DFT results

| Crystal | Symmetry | Method | Li-site bond length averaged over the 6 nearest neighbours [Å] |
|---|---|---|---|
| LiCrO2 | C2/m | LDA | 2.056 |